First-principles data

Al2NP (space group P3m1), +1% biaxial strain in the (0001) plane by DFT-LDA → strain energy per atom 2.144 meV atom⁻¹, average in-plane stress (σxx + σyy)/2 (tensile > 0) 2.320 GPa
Fe9PtPd2 (space group P4/mmm), +0.5% biaxial strain in the (001) plane by MACE-MPA-0 (machine-learned potential) → strain energy per atom 0.098 meV atom⁻¹, average in-plane stress (σxx + σyy)/2 (tensile > 0) 0.218 GPa
La2IrSn4 (space group Amm2), +1% biaxial strain in the (010) plane by SevenNet-0 (machine-learned potential) → strain energy per atom 1.381 meV atom⁻¹, average in-plane stress (σxx + σyy)/2 (tensile > 0) 0.798 GPa
orthorhombic antimony(III) selenide (space group Pnma), (100) biaxial strain, ε = +1.5% by PET-OMat-S+D3(BJ) (machine-learned potential) → strain energy per atom 2.827 meV atom⁻¹, average in-plane stress (σxx + σyy)/2 (tensile > 0) 1.104 GPa